Compound & Space group & Theory & Remark & Result \\
\hline
cubic AgSbF6 & Fm-3m, #225 & PBEsol & without LO-TO splitting & ω_max(Γ) 609 1/cm \\
tetragonal LaTi2B2 & I4/mmm, #139 & revTPSS & - & DOS within ~0.2 eV of EF 0.749 states/eV per atom \\